Simulation summary

MgCd4ZnS6 in P3m1 / N12-SX / theoretical band-gap energy 2.64 eV
Na3MoO3F3 in R3 / LDA+U / theoretical band-gap energy 4.11 eV
Ge4Si3C in Pm, -3.6% biaxial (100) strain at constant perpendicular cell length / HSE12 / theoretical band-gap energy 0.00 eV
dinickel silicide (Ni2Si) in P4/nmm / PBEsol / theoretical band-gap energy 0.00 eV [experiment: Ni2Si (Pnma): band gap = 0 eV (metallic, no gap)]